First-principles data

According to r2SCAN, As4AuCa2Cu3 (space group No. 115) has a principal EFG component V_zz at the Ca site of 0.58 ×10²¹ V/m², an EFG asymmetry parameter η at the Ca site of 0.19, a magnitude of the Ca quadrupole coupling constant of 0.573 MHz and a Ca NQR frequency ν_NQR (highest line) of 0.122 MHz.
According to r2SCAN, CaLaNS (space group No. 160) has a principal EFG component V_zz at the S site of 1.31 ×10²¹ V/m², an EFG asymmetry parameter η at the S site of 0.00, a magnitude of the S quadrupole coupling constant of 2.21 MHz and a S NQR frequency ν_NQR (highest line) of 1.10 MHz.
According to r2SCAN+rVV10, AcH2I (space group P-3m1) has a principal EFG component V_zz at the Ac site of 9.92 ×10²¹ V/m², an EFG asymmetry parameter η at the Ac site of 0.00, a principal EFG component V_zz at the I site of 5.41 ×10²¹ V/m², an EFG asymmetry parameter η at the I site of 0.00, a magnitude of the I quadrupole coupling constant of 89.9 MHz and an I NQR frequency ν_NQR (highest line) of 27.0 MHz.
According to r2SCAN+U, Mg30MnNiO32 (space group No. 123) has a principal EFG component V_zz at the Ni site of -3.00 ×10²¹ V/m², an EFG asymmetry parameter η at the Ni site of 0.00, a magnitude of the Ni quadrupole coupling constant of 11.8 MHz, a Ni NQR frequency ν_NQR (highest line) of 5.88 MHz, a principal EFG component V_zz at the Mn site of 0.56 ×10²¹ V/m² and an EFG asymmetry parameter η at the Mn site of 0.00.
At the r2SCAN+U level, Rb2PuO2Br4 (space group C2/m) shows a principal EFG component V_zz at the Rb site of 0.35 ×10²¹ V/m², an EFG asymmetry parameter η at the Rb site of 0.89, a magnitude of the Rb quadrupole coupling constant of 1.12 MHz, a Rb NQR frequency ν_NQR (highest line) of 0.631 MHz, a principal EFG component V_zz at the O site of 2.37 ×10²¹ V/m² and an EFG asymmetry parameter η at the O site of 0.06.
At the r2SCAN+rVV10 level, AgLaS2SrTe (space group No. 63) shows a principal EFG component V_zz at the La site of 8.20 ×10²¹ V/m², an EFG asymmetry parameter η at the La site of 0.61, a magnitude of the La quadrupole coupling constant of 40.8 MHz, a La NQR frequency ν_NQR (highest line) of 8.41 MHz, a principal EFG component V_zz at the Te site of -12.9 ×10²¹ V/m² and an EFG asymmetry parameter η at the Te site of 0.50.
According to r2SCAN, MgRh4Sn3 (space group No. 139) has a principal EFG component V_zz at the Mg site of -0.48 ×10²¹ V/m², an EFG asymmetry parameter η at the Mg site of 0.00, a magnitude of the Mg quadrupole coupling constant of 2.33 MHz, a Mg NQR frequency ν_NQR (highest line) of 0.699 MHz, a principal EFG component V_zz at the Rh site of 1.34 ×10²¹ V/m² and an EFG asymmetry parameter η at the Rh site of 0.95.
According to r2SCAN, CuGeNb (space group No. 129) has a principal EFG component V_zz at the Nb site of -2.03 ×10²¹ V/m², an EFG asymmetry parameter η at the Nb site of 0.00, a magnitude of the Nb quadrupole coupling constant of 15.7 MHz, a Nb NQR frequency ν_NQR (highest line) of 2.62 MHz, a principal EFG component V_zz at the Cu site of 1.02 ×10²¹ V/m² and an EFG asymmetry parameter η at the Cu site of 0.00.
According to r2SCAN, GaMg3Sn2 (space group No. 15) has a principal EFG component V_zz at the Ga site of 4.22 ×10²¹ V/m², an EFG asymmetry parameter η at the Ga site of 0.17, a magnitude of the Ga quadrupole coupling constant of 17.4 MHz, a Ga NQR frequency ν_NQR (highest line) of 8.76 MHz, a principal EFG component V_zz at the Sn site of 13.2 ×10²¹ V/m² and an EFG asymmetry parameter η at the Sn site of 0.28.
At the r2SCAN level, La2NNiP (space group No. 11) shows a principal EFG component V_zz at the Ni site of 11.9 ×10²¹ V/m², an EFG asymmetry parameter η at the Ni site of 0.01, a magnitude of the Ni quadrupole coupling constant of 46.5 MHz, a Ni NQR frequency ν_NQR (highest line) of 23.3 MHz, a principal EFG component V_zz at the P site of -2.27 ×10²¹ V/m² and an EFG asymmetry parameter η at the P site of 0.08.
According to r2SCAN+rVV10, AgBiS2 (silver bismuth sulfide) (space group No. 166) has a principal EFG component V_zz at the S site of 3.11 ×10²¹ V/m², an EFG asymmetry parameter η at the S site of 0.00, a magnitude of the S quadrupole coupling constant of 5.22 MHz and a S NQR frequency ν_NQR (highest line) of 2.61 MHz.
At the r2SCAN level, Ba4GeSb (space group No. 15) shows a principal EFG component V_zz at the Ge site of 7.77 ×10²¹ V/m², an EFG asymmetry parameter η at the Ge site of 0.25, a magnitude of the Ge quadrupole coupling constant of 36.8 MHz, a Ge NQR frequency ν_NQR (highest line) of 6.11 MHz, a principal EFG component V_zz at the Sb site of 6.17 ×10²¹ V/m² and an EFG asymmetry parameter η at the Sb site of 0.58.
According to r2SCAN+rVV10, Ba5I4In (space group No. 87) has a principal EFG component V_zz at the In site of 4.54 ×10²¹ V/m², an EFG asymmetry parameter η at the In site of 0.00, a magnitude of the In quadrupole coupling constant of 84.7 MHz, an In NQR frequency ν_NQR (highest line) of 14.1 MHz, a principal EFG component V_zz at the I site of -2.81 ×10²¹ V/m² and an EFG asymmetry parameter η at the I site of 0.85.
According to r2SCAN, BaGe2InPd (space group No. 107) has a principal EFG component V_zz at the Ba site of 1.21 ×10²¹ V/m², an EFG asymmetry parameter η at the Ba site of 0.00, a magnitude of the Ba quadrupole coupling constant of 6.90 MHz, a Ba NQR frequency ν_NQR (highest line) of 3.45 MHz, a principal EFG component V_zz at the Pd site of -0.79 ×10²¹ V/m² and an EFG asymmetry parameter η at the Pd site of 0.00.
At the r2SCAN+rVV10 level, BiRb2S4Tm (space group No. 10) shows a principal EFG component V_zz at the Bi site of 3.56 ×10²¹ V/m², an EFG asymmetry parameter η at the Bi site of 0.17, a magnitude of the Bi quadrupole coupling constant of 36.3 MHz and a Bi NQR frequency ν_NQR (highest line) of 6.04 MHz.
At the r2SCAN+rVV10 level, Au2BaSnTe4 (space group No. 23) shows a principal EFG component V_zz at the Te site of -42.5 ×10²¹ V/m² and an EFG asymmetry parameter η at the Te site of 0.90.
At the r2SCAN level, GaInRh (space group No. 62) shows a principal EFG component V_zz at the Rh site of 3.53 ×10²¹ V/m², an EFG asymmetry parameter η at the Rh site of 0.93, a principal EFG component V_zz at the In site of -6.88 ×10²¹ V/m², an EFG asymmetry parameter η at the In site of 0.33, a magnitude of the In quadrupole coupling constant of 128 MHz and an In NQR frequency ν_NQR (highest line) of 21.2 MHz.
At the r2SCAN+rVV10 level, C17H16ClNO2 (space group No. 2) shows a principal EFG component V_zz at the N site of -7.18 ×10²¹ V/m², an EFG asymmetry parameter η at the N site of 0.50, a magnitude of the N quadrupole coupling constant of 3.55 MHz, a N NQR frequency ν_NQR (highest line) of 3.11 MHz, a principal EFG component V_zz at the Cl site of 34.9 ×10²¹ V/m² and an EFG asymmetry parameter η at the Cl site of 0.12.
At the r2SCAN+U level, AsO12Pu3Rb2 (space group No. 2) shows a principal EFG component V_zz at the Rb site of -1.09 ×10²¹ V/m², an EFG asymmetry parameter η at the Rb site of 0.43, a magnitude of the Rb quadrupole coupling constant of 3.51 MHz, a Rb NQR frequency ν_NQR (highest line) of 1.81 MHz, a principal EFG component V_zz at the As site of -8.85 ×10²¹ V/m² and an EFG asymmetry parameter η at the As site of 0.16.
According to r2SCAN, NaO7RaScSi2 (space group No. 11) has a principal EFG component V_zz at the Na site of -0.93 ×10²¹ V/m², an EFG asymmetry parameter η at the Na site of 0.30, a magnitude of the Na quadrupole coupling constant of 2.34 MHz, a Na NQR frequency ν_NQR (highest line) of 1.19 MHz, a principal EFG component V_zz at the Ra site of -15.1 ×10²¹ V/m² and an EFG asymmetry parameter η at the Ra site of 0.53.
At the r2SCAN level, Pt12Rh3Zn (space group No. 123) shows a principal EFG component V_zz at the Zn site of -0.30 ×10²¹ V/m², an EFG asymmetry parameter η at the Zn site of 0.00, a magnitude of the Zn quadrupole coupling constant of 0.874 MHz and a Zn NQR frequency ν_NQR (highest line) of 0.262 MHz.
At the r2SCAN level, Ag2SrZn (space group No. 63) shows a principal EFG component V_zz at the Sr site of -0.79 ×10²¹ V/m², an EFG asymmetry parameter η at the Sr site of 0.05, a magnitude of the Sr quadrupole coupling constant of 5.79 MHz, a Sr NQR frequency ν_NQR (highest line) of 0.965 MHz, a principal EFG component V_zz at the Zn site of -1.43 ×10²¹ V/m² and an EFG asymmetry parameter η at the Zn site of 0.23.
At the r2SCAN level, CoLa6Ru2 (space group No. 14) shows a principal EFG component V_zz at the Co site of -6.41 ×10²¹ V/m², an EFG asymmetry parameter η at the Co site of 0.87, a magnitude of the Co quadrupole coupling constant of 65.1 MHz, a Co NQR frequency ν_NQR (highest line) of 12.8 MHz, a principal EFG component V_zz at the Ru site of -9.08 ×10²¹ V/m² and an EFG asymmetry parameter η at the Ru site of 0.07.
At the r2SCAN level, CaPd4Sb2 (space group No. 136) shows a principal EFG component V_zz at the Ca site of -0.91 ×10²¹ V/m², an EFG asymmetry parameter η at the Ca site of 0.12, a magnitude of the Ca quadrupole coupling constant of 0.901 MHz, a Ca NQR frequency ν_NQR (highest line) of 0.193 MHz, a principal EFG component V_zz at the Pd site of -2.66 ×10²¹ V/m² and an EFG asymmetry parameter η at the Pd site of 0.24.
According to r2SCAN, AcAgS2 (space group No. 14) has a principal EFG component V_zz at the Ag site of -10.8 ×10²¹ V/m², an EFG asymmetry parameter η at the Ag site of 0.93, a principal EFG component V_zz at the Ac site of -10.0 ×10²¹ V/m² and an EFG asymmetry parameter η at the Ac site of 0.90.
At the r2SCAN level, Au4Sr (space group No. 139) shows a principal EFG component V_zz at the Sr site of -5.86 ×10²¹ V/m², an EFG asymmetry parameter η at the Sr site of 0.00, a magnitude of the Sr quadrupole coupling constant of 43.2 MHz and a Sr NQR frequency ν_NQR (highest line) of 7.20 MHz.
At the r2SCAN level, Bi2GeRh3 (space group No. 36) shows a principal EFG component V_zz at the Ge site of -6.71 ×10²¹ V/m², an EFG asymmetry parameter η at the Ge site of 0.58, a magnitude of the Ge quadrupole coupling constant of 31.8 MHz, a Ge NQR frequency ν_NQR (highest line) of 5.15 MHz, a principal EFG component V_zz at the Bi site of 45.6 ×10²¹ V/m² and an EFG asymmetry parameter η at the Bi site of 0.64.
According to r2SCAN, Au6Ga2Al (space group P-62m) has a principal EFG component V_zz at the Ga site of 5.82 ×10²¹ V/m², an EFG asymmetry parameter η at the Ga site of 0.00, a magnitude of the Ga quadrupole coupling constant of 24.1 MHz, a Ga NQR frequency ν_NQR (highest line) of 12.0 MHz, a principal EFG component V_zz at the Al site of -0.92 ×10²¹ V/m² and an EFG asymmetry parameter η at the Al site of 0.00.
At the r2SCAN level, Cu4SiP8 (space group I41/a) shows a principal EFG component V_zz at the Cu site of 3.93 ×10²¹ V/m², an EFG asymmetry parameter η at the Cu site of 0.28, a magnitude of the Cu quadrupole coupling constant of 20.9 MHz, a Cu NQR frequency ν_NQR (highest line) of 10.6 MHz, a principal EFG component V_zz at the Si site of -0.158 ×10²¹ V/m² and an EFG asymmetry parameter η at the Si site of 0.00.
At the r2SCAN+rVV10 level, C26H26F2O2Ti (space group No. 5) shows a principal EFG component V_zz at the Ti site of 3.44 ×10²¹ V/m², an EFG asymmetry parameter η at the Ti site of 0.16, a magnitude of the Ti quadrupole coupling constant of 20.5 MHz, a Ti NQR frequency ν_NQR (highest line) of 4.39 MHz, a principal EFG component V_zz at the O site of 17.4 ×10²¹ V/m² and an EFG asymmetry parameter η at the O site of 0.72.
At the r2SCAN level, NaNiS3U (space group No. 63) shows a principal EFG component V_zz at the Na site of 0.22 ×10²¹ V/m², an EFG asymmetry parameter η at the Na site of 0.85, a magnitude of the Na quadrupole coupling constant of 0.556 MHz, a Na NQR frequency ν_NQR (highest line) of 0.309 MHz, a principal EFG component V_zz at the Ni site of -3.93 ×10²¹ V/m² and an EFG asymmetry parameter η at the Ni site of 0.67.
At the r2SCAN level, Mg3NP (space group No. 167) shows a principal EFG component V_zz at the Mg site of -4.32 ×10²¹ V/m², an EFG asymmetry parameter η at the Mg site of 0.22, a magnitude of the Mg quadrupole coupling constant of 20.8 MHz, a Mg NQR frequency ν_NQR (highest line) of 6.17 MHz, a principal EFG component V_zz at the P site of 0.54 ×10²¹ V/m² and an EFG asymmetry parameter η at the P site of 0.00.